Computed values

Task: estimate the AM05 result for WMnFeGa (F-43m).
Answer: density of states within about 0.4 eV of the Fermi level 0.412 states/eV per atom

Q: What does HSE06 hybrid DFT give for orthorhombic AgAuIn<sub>4</sub> (Pmma)?
A: The density of states within about 0.4 eV of the Fermi level is 0.290 states/eV per atom.

Task: estimate the mBEEF result for tetragonal Mn<sub>8</sub>FeCoZn<sub>2</sub> (I4/mmm) (remark: not the ground state; doubtful).
Answer: density of states within about 0.4 eV of the Fermi level 0.857 states/eV per atom, spin polarisation near the Fermi level 12.96 % and largest spin moment on one atom 3.085 μB

Q: What does DFT (PBEsol) give for monoclinic Y<sub>6</sub>AsP<sub>4</sub>Bi (C2/m) (+0.8% uniaxial strain along [001])?
A: The density of states within about 0.4 eV of the Fermi level is 0.164 states/eV per atom, the energy relative to the unstrained cell is 0.505 meV/atom and the uniaxial stress, positive in tension is 0.877 GPa.

Q: What does rVV10 give for trigonal ordered Zr<sub>0.2</sub>Ti<sub>0.8</sub>Se<sub>2</sub> (P-3m1) (at 4 GPa)?
A: The density of states within about 0.4 eV of the Fermi level is 0.381 states/eV per atom.

Q: What does HSE06 hybrid DFT give for trigonal GeSn<sub>3</sub>S<sub>7</sub>Te (P3m1) (on the lattice of HfSn3S7Te)?
A: The density of states within about 0.4 eV of the Fermi level is 0.119 states/eV per atom.

Task: estimate the WC result for tetragonal CrIr<sub>2</sub>Ni<sub>9</sub> (P4/mmm).
Answer: density of states within about 0.4 eV of the Fermi level 1.692 states/eV per atom, spin polarisation near the Fermi level 12.95 % and largest spin moment on one atom 2.188 μB

Task: estimate the DFT (PBEsol) result for rhombohedral Mg<sub>7</sub>CuO<sub>8</sub> (R-3m) (at 10 GPa).
Answer: density of states within about 0.4 eV of the Fermi level 0.165 states/eV per atom, spin polarisation near the Fermi level -93.39 % and largest spin moment on one atom 0.615 μB